Calculated properties

Crystal	Symmetry	System	Theory	Result
In2Al5	C2/m	+1% biaxial strain in the (100) plane	LDA	cell parameter a 8.856 Å; lattice constant b 2.995 Å; lattice constant c 10.06 Å; ρ_calc 4.552 g/cm3; average nearest-neighbor distance 2.767 Å; shortest bond length from Al to its first coordination sphere 2.704 Å
α-plumbous oxide	P4/nmm	-	PBE+D3(BJ)	wavenumber of the lowest-lying optical phonon at the Brillouin zone centre (negative if imaginary) 81.13 cm⁻¹
Fe2 Ni1	Fmmm	-	GGA-PBE	DOS within ~0.4 eV of EF 0.866 states/eV per atom; spin polarization around the Fermi energy -27.96 %; largest on-site spin moment 2.524 μB
InGa4AlN6	Cm	-1% biaxial strain in the (010) plane	GGA-PBEsol	electron effective mass m* 0.17 m₀